Calculated properties

Ru grown by thermal ALD on Ru(10-11) with the Ru(Me-amd)2(CO)2/O2/H2 sequence (doses: 10 Pa for 2 s then 100 Pa for 10 s then 100 Pa for 10 s, with 5 s purges, Me-amd: N,N'-dimethylacetamidinate) was studied in a mean-field microkinetic model on RPBE//rev-vdW-DF2 (worse than guessing on published processes) (remark: this model missed its lab check; the precursor already loosens a ligand as it lands; the model has no sink for the precursor's carbon, so any that stays limits growth; saturation is unsure, as dense layers rebuild the surface; etching; that may be false, as this functional puts deposition too far uphill; etching may be this functional's error), where its net Ru loading per cycle at T = 400 °C equals -0.45 atoms/nm².